| crystal | system | theory | remark | ΔE_seg (bulk Ru substitutional reference, negative = exothermic segregation) [eV] |
|---|---|---|---|---|
| hcp Ru (10-13)[1-210] symmetric tilt grain boundary containing Sn | solute at the Ru site with the most free volume, 1 atom per 0.67 nm² | r²SCAN | this method missed its lab check | -0.82 |